First-principles data

| Formula | Space group | System | Functional | Median free path (heat carriers) [nm] | Median speed (heat carriers) [km/s] | Median lifetime (heat carriers) [ps] |
|---|---|---|---|---|---|---|
| soluble anhydrite (CaSO4) | P6222 | at T = 300 K | r2SCAN | 15 | 3.4 | 4.1 |
| HoAsO4 | I41/amd | at 300 K | r2SCAN | 52 | 3.1 | 16 |
| TiPN3 | Amm2 | at 600 K | r2SCAN | 6.2 | 5.4 | 0.95 |
| tetragonal BeZnGe2As4 | I-4 | at T = 300 K | r2SCAN | 300 | 2.6 | 100 |